With LDA, we obtain for As(Te) (site 1 of 4) in ordered Mg0.125Cd0.875Te [Fmm2] (1 of 24 replaced) (remark: doubtful: it includes the strain energy of another functional's geometry) a substitution energy of 1.38 eV. With r2SCAN+rVV10, we obtain for Na(Ca) in CaNbO3 [R3c] (1 of 6 replaced) a substitution energy of 0.99 eV. Calculations on Zr(V) in TiVCl6 [C2/m] (1 of 4 replaced) with PET-OMat-S (machine-learned potential) (remark: doubtful: it includes the strain energy of another functional's geometry) yield a substitution energy of -2.18 eV. Calculations on Co(In) in spinel cadmium indate (1 of 8 replaced) with r2SCAN yield a substitution energy of 1.91 eV. Calculations on Sn(Bi) in Rb2KAu3Bi2 [R-3m] (1 of 8 replaced) with PBEsol (remark: doubtful) yield a substitution energy of 0.20 eV. Calculations on S(N) in Ga4NP2As [Pm] (1 of 4 replaced) with PET-OMAD-S (machine-learned potential) yield a substitution energy of -1.31 eV. With r2SCAN, we obtain for Bi(Te) in CsTe [Pbam] (1 of 16 replaced) a substitution energy of 1.15 eV. With r2SCAN+rVV10, we obtain for Mo(Cr) in ScCrO4 [Cmcm] (1 of 6 replaced) (remark: doubtful: it includes the strain energy of another functional's geometry) a substitution energy of -1.03 eV. With r2SCAN, we obtain for Pt(Si) in SiN2 [Pa-3] (1 of 8 replaced) (remark: doubtful) a substitution energy of 4.35 eV. With SOGGA, we obtain for Au substituting for Ni in Pt3Ni2CuAl6 [P2/m] (1 in 4) (remark: doubtful: it includes the strain energy of another functional's geometry) a substitution energy of 0.73 eV. Calculations on Lu substituting for Zr in K2PbZrTe4 [P2/m] (1 in 4) with HSE06 (remark: doubtful) yield a substitution energy of -0.67 eV. With BLYP, we obtain for Pb substituting for Bi in LuBi2O4At [P4/mmm] (1 in 8) (remark: doubtful: it includes the strain energy of another functional's geometry) a substitution energy of -0.04 eV. Calculations on Ni(Pd) in CsCl-type MnPd (1 of 16 replaced) with LDA (remark: doubtful: it includes the strain energy of another functional's geometry) yield a substitution energy of 0.45 eV. With MACE-MPA-0 (machine-learned potential), we obtain for Zr substituting for Sc (site 2 of 4) in Sc6CoAg2 [Amm2] (1 in 18) (remark: doubtful) a substitution energy of 0.08 eV. With r2SCAN, we obtain for Re substituting for Hf in AlB2-type HfB2 [P6/mmm] (1 in 8) a substitution energy of 3.93 eV. Calculations on Hf(Ti) (14-fold site) in Ti2Sn [P63/mmc] (1 of 24 replaced) with PBEsol yield a substitution energy of -0.01 eV. With r2SCAN, we obtain for Si(As) in CaCu2As2 [P-3m1] (1 of 18 replaced) a substitution energy of 1.06 eV. With LDA, we obtain for Cl(F) (next to 1 Sn) in Rb2PbSnF6 [R3] (1 of 24 replaced) (remark: doubtful: it includes the strain energy of another functional's geometry) a substitution energy of 1.91 eV. Calculations on La(Zr) (site 1 of 4) in Zr5Te6 [P-3m1] (1 of 15 replaced) with HSE06 yield a substitution energy of -0.44 eV. Calculations on Sn(Bi) in LiGeBiTe3 [P3m1] (1 of 4 replaced) with PBEsol yield a substitution energy of 0.11 eV. Calculations on W(Cr) in CrPd2Au [P4/mmm] (1 of 8 replaced) with PBEsol yield a substitution energy of 0.23 eV. With LDA, we obtain for Cd substituting for Ga in Y2GaSnGe [P21/m] (1 in 6) (remark: doubtful: it includes the strain energy of another functional's geometry) a substitution energy of 1.04 eV. Calculations on Al substituting for Si (site 5 of 8) in GeSi4C2 [Cm] (1 in 24) with BEEF-vdW yield a substitution energy of 0.77 eV. Calculations on Si(C) in HfZr2CN2 [I4/mmm] (1 of 5 replaced) with LAK (remark: doubtful: it includes the strain energy of another functional's geometry) yield a substitution energy of 3.90 eV.